Crystal & Theory & Remark & Result \\
\hline
bilayer LaGeI & r2SCAN+rVV10 & - & work of separation 0.219 J m-2; interfacial shear stiffness 9.22 GPa/nm; z_min(upper-layer nuclei) − z_max(lower-layer nuclei) 3.37 angstrom \\
I-42d CuAlTe2(110) with a Cmcm TiSi2(010) overlayer & r2SCAN+rVV10 & this method failed a lab check: work of separation & work of separation 1.41 J m-2 \\
Fm-3m MgO(100) with a P-6m2 MoC(10-10) overlayer & r2SCAN+rVV10 & this method failed a lab check: work of separation & work of separation 1.15 J m-2 \\
R32 Ni3S2(10-11) with a Fm-3m VN(100) overlayer & r2SCAN+rVV10 & - & work of separation 1.29 J m-2; minimum interfacial distance 2.05 angstrom; junction contact potential -0.811 eV \\
Fm-3m CaF2(111) on Fm-3m Rb2PtCl6(111) & r2SCAN+rVV10 & - & work of separation 0.359 J m-2; minimum interfacial distance 2.61 angstrom; dipole-induced potential shift at the interface 0.443 eV \\
P21 Te2O5(100) with a P42/mnm SnO2(100) overlayer, lattice match 2 & r2SCAN+rVV10 & - & work of separation 1.58 J m-2; minimum interfacial distance 1.88 angstrom; dipole-induced potential shift at the interface -0.373 eV \\
P63mc CdS(11-20) with a Pbca HfO2(001) overlayer & r2SCAN+rVV10 & - & work of separation 0.824 J m-2; minimum interfacial distance 2.26 angstrom; dipole-induced potential shift at the interface -0.0820 eV \\
P21/c LaVO4(001) with a C2221 Y3TaO7(110) overlayer & r2SCAN+rVV10 & - & work of separation 1.58 J m-2; minimum interfacial distance 2.03 angstrom; dipole-induced potential shift at the interface -1.06 eV \\
R-3m Sb(0001) with a Fm-3m NbC(100) overlayer & r2SCAN+rVV10 & - & work of separation 0.696 J m-2; minimum interfacial distance 2.91 angstrom; junction contact potential -0.624 eV \\
P4/nmm BiOCl(001) with a Fm-3m Cu(100) overlayer & r2SCAN+rVV10 & this method failed a lab check: work of separation & work of separation 0.489 J m-2 \\
Pm-3n Nb3Ge(110) with a Pm-3n W(110) overlayer, lattice match 2 & r2SCAN+rVV10 & - & work of separation 6.48 J m-2; minimum interfacial distance 2.55 angstrom; junction contact potential -0.315 eV \\
P312 SrGeTeO6(0001) with a P63/mmc BN(0001) overlayer & r2SCAN+rVV10 & - & work of separation 0.359 J m-2; minimum interfacial distance 2.97 angstrom; dipole-induced potential shift at the interface 0.243 eV \\
P42/mnm MnF2(100) with a F-43m InSb(110) overlayer & r2SCAN+rVV10 & - & work of separation 0.552 J m-2; minimum interfacial distance 2.29 angstrom; dipole-induced potential shift at the interface -0.219 eV \\
Fm-3m NaBr(110) on Pnnm RuAs2(010) & r2SCAN+rVV10 & - & work of separation 0.326 J m-2; minimum interfacial distance 2.78 angstrom; dipole-induced potential shift at the interface -1.15 eV \\
Pnma GdScO3(110) with a R-3 MgTiO3(01-12) overlayer & r2SCAN+rVV10 & - & work of separation 2.06 J m-2; minimum interfacial distance 1.82 angstrom; dipole-induced potential shift at the interface 1.19 eV \\
corundum-type Al2O3(01−12) covered by Ir(001) & r2SCAN+rVV10 & this method failed a lab check: a work of adhesion's change between two substrates & work of separation 1.91 J m-2; metal–substrate work of adhesion Wa (not exceeding 2σ_metal) 1.91 J m-2; wetting angle 118 ° \\